Computed values

Calculations on F-43m ZnTe(110) on I-42d CuInSe2(101), fit 2 with r2SCAN+rVV10 with HSE06 band edges yield a hole barrier from ZnTe into CuInSe2 of -0.110 eV and an electron barrier from CuInSe2 into ZnTe of 1.18 eV.
Calculations on a CdI2/GeSe van der Waals heterostructure with HSE06 with r2SCAN's spin-orbit shift yield a calculated band gap of GeSe of 1.82 eV and a calculated band gap of CdI2 of 3.12 eV.
Calculations on half-Heusler LiAlGe(110) on a rhombohedral NdAlO3(11-20) substrate with r2SCAN+rVV10 yield an ideal work of separation (W_sep) of 1.39 J/m^2, a d_min (film–substrate) of 1.82 angstrom and a dipole-induced potential shift at the interface of 0.570 eV.
Calculations on C49 ZrSi2(010) on a cubic ZrO2(111) substrate with r2SCAN+rVV10 yield a d_min (film–substrate) of 1.68 angstrom and a dipole-induced potential shift at the interface of 0.948 eV.
With r2SCAN+rVV10, we obtain for R-3m RbTmS2(0001) on P63mc CdS(10-10) an ideal work of separation (W_sep) of 0.305 J/m^2, a d_min (film–substrate) of 3.54 angstrom and a dipole-induced potential shift at the interface of -2.43 eV.
Calculations on the fluorite-structured CdF2(110)/In(101) interface with r2SCAN+rVV10 yield an equilibrium interface separation d_eq of 2.39 angstrom.
Calculations on cubic Dy2O3(110) contacted by cubic CoSi2(110) with r2SCAN+rVV10 with HSE06 band edges (remark: this method failed a lab check: a barrier's change between two metals on one substrate; 4f levels left out) yield an electron barrier height of 1.59 eV and a hole barrier height of 3.90 eV.
Calculations on ordered Mg0.5Zn0.5S (space group Pna21) with HSE06 with spin-orbit coupling where it matters, at 300 K yield a conduction-band DOS effective mass from HSE06 of 0.24 m_e.
Calculations on a HfNCl/WS2 van der Waals heterostructure with HSE06 with r2SCAN's spin-orbit shift yield a calculated band gap of WS2 of 2.04 eV and a calculated band gap of HfNCl of 3.37 eV.
With r2SCAN+rVV10 with HSE06 band edges, we obtain for palmierite-type Ba3V2O8(0001) deposited on cubic MgAl2O4(111) a hole barrier from Ba3V2O8 into MgAl2O4 of -1.18 eV and an electron barrier from MgAl2O4 into Ba3V2O8 of -3.11 eV.
Calculations on CdGaON (space group Pca21) with r2SCAN+rVV10 yield a net spin moment of 0.00 μB per atom.
With r2SCAN+rVV10, we obtain for hexagonal Hf5Ge3(10-10) on a tetragonal Hf5Te4(110) substrate an ideal work of separation (W_sep) of 2.34 J/m^2, a d_min (film–substrate) of 2.84 angstrom and a contact potential difference Φ(Hf5Ge3) − Φ(Hf5Te4) of 0.348 eV.